DFT results

Formula	Symmetry	Method	Remark	Formation energy per atom [eV atom⁻¹]
RhCu2Al	F-43m	DFT-LDA	doubtful: it includes the strain energy of another functional's geometry	-0.36